Computed values

## Pr-substituted polar orthorhombic Hf0.5Zr0.5O2 with Pr on 18.8% of cation sites and 4.69% of the O sites vacant to compensate it, 0 GPa, Hf13Zr13Pr6O61 quasirandom supercell, single configuration, single domain, 1-axis on the long axis, 3-axis on the polarization vector as defined from cubic fluorite
r²SCAN results
remark: not checked against measurements; the polar phase is strongly distorted
elastic stiffness C11: 310 GPa
elastic stiffness C22: 360 GPa
elastic stiffness C33: 357 GPa
elastic stiffness C23: 122 GPa
elastic stiffness C13: 101 GPa
elastic stiffness C12: 117 GPa

## polar orthorhombic (Pca21) Hf0.5Zr0.5O2 with Y on 12.5% of the cation sites and F on 6.25% of the anion sites, stress-free, one quasi-random Hf14Zr14Y4O60F4 cell, single domain, axis 1 the long one and 3 along the polarization as counted from fluorite
r²SCAN results
remark: not checked against measurements
elastic stiffness C11: 337 GPa
elastic stiffness C22: 375 GPa
elastic stiffness C33: 373 GPa
elastic stiffness C23: 127 GPa
elastic stiffness C13: 102 GPa
elastic stiffness C12: 133 GPa

## Tb-substituted polar orthorhombic ZrO2 with Tb on 12.5% of cation sites and 3.12% of the O sites vacant to compensate it, 0 GPa, Zr28Tb4O62 quasirandom supercell, single configuration, single domain, 1-axis on the long axis, 3-axis on the polarization vector as defined from cubic fluorite
r²SCAN results
remark: not checked against measurements; a more distorted form of the stress-free polar phase is lower
elastic stiffness C11: 324 GPa
elastic stiffness C22: 358 GPa
elastic stiffness C33: 372 GPa
elastic stiffness C23: 131 GPa
elastic stiffness C13: 111 GPa
elastic stiffness C12: 134 GPa

## wurtzite GaN alloyed with Ca and Zr at 16.7% and 16.7% of the cation sites, respectively, (0001) monodomain film, in-plane biaxial strain 0%, a single quasi-random Ga32Ca8Zr8N48 configuration
LDA results
remark: not checked against measurements
elastic stiffness C11: 245 GPa
elastic stiffness C12: 130 GPa
elastic stiffness C13: 118 GPa
elastic stiffness C33: 214 GPa
elastic stiffness C44: 63 GPa

## Y-substituted polar orthorhombic HfO2 with Y on 12.5% of cation sites and 3.12% of the O sites vacant to compensate it, (111) layer strained biaxially by -2%, random alloy modelled by a single Hf28Y4O62 SQS, no domain walls, long axis as 1 and polarization direction as 3, fluorite taken as the nonpolar reference
LDA results
remark: not checked against measurements
elastic stiffness C11: 407 GPa
elastic stiffness C22: 413 GPa
elastic stiffness C33: 411 GPa
elastic stiffness C23: 154 GPa
elastic stiffness C13: 155 GPa
elastic stiffness C12: 180 GPa

## polar orthorhombic HfO2 (space group Pca2_1) with 6.25% of the cations replaced by Y and 3.12% by W, 0 GPa, Hf29Y2WO64 quasirandom supercell, single configuration, single domain, 1-axis on the long axis, 3-axis on the polarization vector as defined from cubic fluorite
r²SCAN results
remark: not checked against measurements
elastic stiffness C11: 356 GPa
elastic stiffness C22: 398 GPa
elastic stiffness C33: 394 GPa
elastic stiffness C23: 128 GPa
elastic stiffness C13: 104 GPa
elastic stiffness C12: 135 GPa

## polar orthorhombic HfO2 (space group Pca2_1) with 3.12% of the cations replaced by Si and 3.12% by Ce, 0 GPa, Hf30SiCeO64 quasirandom supercell, single configuration, single domain, 1-axis on the long axis, 3-axis on the polarization vector as defined from cubic fluorite
LDA results
remark: not checked against measurements
elastic stiffness C11: 387 GPa
elastic stiffness C22: 406 GPa
elastic stiffness C33: 397 GPa
elastic stiffness C23: 143 GPa
elastic stiffness C13: 128 GPa
elastic stiffness C12: 157 GPa

## Eu-substituted polar orthorhombic ZrO2 with Eu on 6.25% of cation sites and 1.56% of the O sites vacant to compensate it, 0 GPa, Zr30Eu2O63 quasirandom supercell, single configuration, single domain, 1-axis on the long axis, 3-axis on the polarization vector as defined from cubic fluorite
LDA results
remark: not checked against measurements
elastic stiffness C11: 349 GPa
elastic stiffness C22: 389 GPa
elastic stiffness C33: 389 GPa
elastic stiffness C23: 143 GPa
elastic stiffness C13: 132 GPa
elastic stiffness C12: 164 GPa

## polar orthorhombic Hf0.5Zr0.5O2 (space group Pca2_1) with 9.38% of the cations replaced by Sc and 9.38% by V, 0 GPa, Hf13Zr13Sc3V3O64 quasirandom supercell, single configuration, single domain, 1-axis on the long axis, 3-axis on the polarization vector as defined from cubic fluorite
HSE results
remark: not checked against measurements
elastic stiffness C11: 277 GPa
elastic stiffness C22: 351 GPa
elastic stiffness C33: 366 GPa
elastic stiffness C23: 120 GPa
elastic stiffness C13: 72 GPa
elastic stiffness C12: 100 GPa

## polar orthorhombic HfO2 (space group Pca2_1) with 3.12% of the cations replaced by Sr and 3.12% by Mo, 0 GPa, Hf30SrMoO64 quasirandom supercell, single configuration, single domain, 1-axis on the long axis, 3-axis on the polarization vector as defined from cubic fluorite
r2SCAN+rVV10 results
remark: not checked against measurements
elastic stiffness C11: 357 GPa
elastic stiffness C22: 394 GPa
elastic stiffness C33: 379 GPa
elastic stiffness C23: 129 GPa
elastic stiffness C13: 104 GPa
elastic stiffness C12: 138 GPa

## polar orthorhombic (Pca21) Hf0.75Zr0.25O2 with Ca on 3.12% of the cation sites and compensating vacancies on 1.56% of the O sites, stress-free, one quasi-random Hf23Zr8CaO63 cell, single domain, axis 1 the long one and 3 along the polarization as counted from fluorite
GGA-PBEsol results
remark: not checked against measurements
elastic stiffness C11: 370 GPa
elastic stiffness C22: 377 GPa
elastic stiffness C33: 374 GPa
elastic stiffness C23: 127 GPa
elastic stiffness C13: 118 GPa
elastic stiffness C12: 148 GPa

## Ho-substituted polar orthorhombic HfO2 with Ho on 18.8% of cation sites and 4.69% of the O sites vacant to compensate it, 0 GPa, Hf26Ho6O61 quasirandom supercell, single configuration, single domain, 1-axis on the long axis, 3-axis on the polarization vector as defined from cubic fluorite
r²SCAN results
remark: not checked against measurements; the polar phase is strongly distorted
elastic stiffness C11: 341 GPa
elastic stiffness C22: 400 GPa
elastic stiffness C33: 399 GPa
elastic stiffness C23: 133 GPa
elastic stiffness C13: 112 GPa
elastic stiffness C12: 124 GPa